Simulation summary

MgHf2Ti (space group P4/mmm) was studied in r2SCAN, where its unscreened plasma energy of free electrons equals 3.45 eV, its least unscreened plasma energy over polarisations equals 2.83 eV, its lowest plasmon equals 15.58 eV, its plasmonic quality −ε1/ε2 at 633 nm equals 0.20, its sunlight absorbed by an opaque piece equals 39 % and its daylight through a 10 nm film equals 19 %. Within r2SCAN, CaIr3Ge7 (space group R-3c) is found to have a permittivity at 633 nm (ε1) of 15 and a permittivity at 633 nm (ε2) of 19. Within r2SCAN, pyrite-type PdSb2 is found to have a field gradient Vzz (Pd) of -2.24 ×10²¹ V/m², a field gradient's asymmetry (Pd) of 0.00, a quadrupole coupling size (Pd) of 35.7 MHz, a highest NQR line (Pd) of 10.7 MHz, a field gradient Vzz (Sb) of 4.93 ×10²¹ V/m² and a field gradient's asymmetry (Sb) of 0.00. Within r2SCAN, Ag7In2Ga2 (space group C2/m) is found to have an interband ε2 (3 eV) of 9.5 and an interband ε2 (5 eV) of 3.1. LaY2Cu3 (space group P4/mmm) was studied in r2SCAN, where its volume equals 21.8 Å³/atom. Within r2SCAN, Ca2RhPdP2 (space group Pmc21) is found to have a nearest neighbours (Rh–P) of 2.21 Å, a nearest neighbours (Pd–P) of 2.27 Å and a nearest neighbours (Ca–P) of 2.98 Å. Within r²SCAN+U shifted to the HSE06 gap, Na2CdUCl8 (space group P2/m) is found to have a refractive index at long wavelengths of 1.71, an electronic permittivity of 2.93, a refractive index at 589 nm of 1.74, a birefringence at long wavelengths of 0.060, a birefringence at 589 nm of 0.066 and a Abbe number of 35. La2Mg2Ni15 (space group R-3m) was studied in r2SCAN, where its states at the Fermi level equals 0.82 per eV per atom. LaRh4Bi (space group F-43m) was studied in r2SCAN, where its plasma frequency equals 3.60 eV, its rms Fermi velocity equals 4.34 ×10⁵ m/s and its resistivity times mean free path equals 17.3 ×10⁻¹⁶ Ω m². Within r²SCAN+U, Y2CoRhO6 (space group P21/c) is found to have a field gradient Vzz (Rh) of -2.91 ×10²¹ V/m² and a field gradient's asymmetry (Rh) of 0.76. CoSn4 (space group Ccce) was studied in r2SCAN, where its magnetic moment equals 0.00 μB/atom. Within r2SCAN, CrMnIrSi (space group F-43m) is found to have a wavelength (dip in reflectance) of 690 nm and a reflectance (dip in reflectance) of 45 %.